Computed values

Hf4NiZn (Cmmm, #65), in the unit cell of Hf4PdZn
functional: DFT (r2SCAN)
mean distance to the nearest neighbour: 2.880 Å
mean distance from the Ni site to its 12 nearest neighbours: 2.982 Å

Ca2SnS3 (P-3m1, #164)
functional: DFT-PBEsol
elastic Debye temperature: 374.4 K

Cs2Rb2K3NaS4 (Fmm2, #42)
functional: HSEsol
calculated band gap: 3.1 eV

ZrTiZn4 (F-43m, #216)
functional: DFT-PBEsol
volume: 15 Å³ per atom

LaYIn2Sc4Te4 (I4mm)
functional: hybrid DFT (HSE06)
volume: 27 Å³ per atom

CaMnBr5Cl (P1)
functional: DFT (r2SCAN)
largest spin moment on one atom: 3.180 μB

InGa3Te3Se (P3m1)
functional: r2SCAN+D3(BJ)
electron effective mass: 0.29 electron masses

Mg2Zn3SSe4 (R3m, #160)
functional: TASK
electron effective mass: 0.23 electron masses